PtTe (R-3m) | DFT-PBE | DOS within ~0.2 eV of EF 0.459 states/eV per atom | mean carrier speed at the Fermi energy 8.232 10⁵ m/s
ordered NiSe₀.₅S₀.₅ (No. 187) | r2SCAN+rVV10 | DOS within ~0.2 eV of EF 0.640 states/eV per atom | mean carrier speed at the Fermi energy 3.692 10⁵ m/s
NbSnTe4 (P3m1), on the lattice of VSnTe4 | LAK | DOS within ~0.2 eV of EF 0.618 states/eV per atom
HfNaTeSe (No. 160), at 8 GPa | DFT-PBEsol | DOS within ~0.2 eV of EF 0.399 states/eV per atom | mean carrier speed at the Fermi energy 5.320 10⁵ m/s
Ta2Nb3C5 (R-3m), on the lattice of Ta2Nb3N5 | DFT-PBEsol | DOS within ~0.2 eV of EF 0.344 states/eV per atom
B2 CuPd (Pm-3m), +2% biaxial strain in the (001) plane | DFT (r2SCAN) (remark: doubtful) | DOS within ~0.2 eV of EF 0.588 states/eV per atom
Ni₃Sn₄ (No. 12), (010)-plane biaxial strain: -0.8% | AM05 | DOS within ~0.2 eV of EF 0.403 states/eV per atom
niobium dioxide (NbO₂), 2D sheet | DFT-PBEsol | DOS within ~0.2 eV of EF 0.903 states/eV per atom
BePbSTe (No. 160), uniaxial strain ε = -1.2% along [112̄0] | vdW-DF-cx (remark: doubtful) | DOS within ~0.2 eV of EF 0.261 states/eV per atom
MoSnSe4 (P-6m2), on the lattice of MoReSe4 | optB88-vdW | DOS within ~0.2 eV of EF 0.346 states/eV per atom
LaRu₂Ge₂ (No. 139), at the lattice parameters of LaMn₂Ge₂ | AM05 | DOS within ~0.2 eV of EF 0.666 states/eV per atom
L12 MnNi₃ | RPBE | DOS within ~0.2 eV of EF 0.995 states/eV per atom | mean carrier speed at the Fermi energy 2.670 10⁵ m/s | spin polarization around the Fermi energy 6.34 % | maximum atom-resolved spin moment 3.170 μ_B [experiment: ordered moment = 3.2 μB (for Mn, ordered alloy)]
Hf₃TaC₄ (No. 221) | DFT (r2SCAN) | DOS within ~0.2 eV of EF 0.161 states/eV per atom | VRH shear modulus G 212.5 GPa | polycrystalline Young's modulus (Hill) 507.7 GPa | elastic stiffness constant C11 576.1 GPa | elastic stiffness constant C12 127.9 GPa | elastic stiffness constant C44 205.1 GPa
Mo (Im-3m) | DFT-PBE | DOS within ~0.2 eV of EF 0.615 states/eV per atom | mean carrier speed at the Fermi energy 8.055 10⁵ m/s | VRH shear modulus G 121.2 GPa | polycrystalline Young's modulus (Hill) 315.3 GPa | elastic stiffness constant C11 468.8 GPa | elastic stiffness constant C12 161.2 GPa [experiment: shear modulus = 120 GPa (polycrystal, arc-cast), Young's modulus = 320 GPa (fiber), C11 = 463.7 GPa (single crystal, 273 K), C12 = 176 GPa (single crystal, 293 K, ultrasonic)]
MnFeNi₂ (No. 119), (001)-plane biaxial strain: +2.4% | DFT-PBEsol (remark: not the ground state) | DOS within ~0.2 eV of EF 0.946 states/eV per atom | mean carrier speed at the Fermi energy 2.255 10⁵ m/s | spin polarization around the Fermi energy -19.12 % | maximum atom-resolved spin moment 3.106 μ_B | energy difference ΔE with respect to the unstrained lattice 7.570 meV per atom | mean in-plane stress σ∥ (positive = tensile) 4.192 GPa
Cu2Pt (Immm) | SCAN | DOS within ~0.2 eV of EF 0.399 states/eV per atom | mean carrier speed at the Fermi energy 6.613 10⁵ m/s